Simulation summary

HfGeSeTe3 (Cmc2_1)
functional: rev-vdW-DF2
V/N: 28.6 Å³/atom

C40 titanium disilicide, ε_biax = -2% in the (10-10) plane
functional: DFT-LDA
average DOS within approximately ±0.2 eV of the Fermi level: 0.393 states/eV per atom
strain energy E_s: 15.08 meV per atom
mean in-plane stress σ_∥ (positive = tensile): -9.259 GPa